Simulation summary

HfZrO4 (space group Pc), nearest-neighbor Sc_Hf–Ta_Hf pair, polar orthorhombic phase, Hf and Zr in alternate (001) planes, charge -1, spin 1/2, about C1 symmetry, nucleus: Sc with 7 O at 2.07 to 2.39 Å, part of the defect, 3.52 Å from the atom with the most spin / r2SCAN on HSE06 geometries / net spin on the atom (in its Voronoi cell): 0.002 electrons